First-principles data

| Crystal | Space group | Functional | Result |
|---|---|---|---|
| Al4 Cd1 P4 S1 | R3m | r2SCAN meta-GGA | crystallographic density Dx 2.94 g/cc; decomposition energy (negative if stable) 8 meV atom⁻¹; E_coh per atom 3.96 eV atom⁻¹ |
| corundum-type Mg4Ta2O9 | - | HSE06 hybrid DFT | theoretical band gap Eg 6.0 eV |
| B2 O4 Sr1 | Pbcn | HSE06, on the structure from r2SCAN | optical dielectric constant ε∞ calculated with HSE06 2.58 |
| SrCN2 | Pnnm | an optimally tuned hybrid with spin-orbit coupling | theoretical band gap Eg 6.2 eV |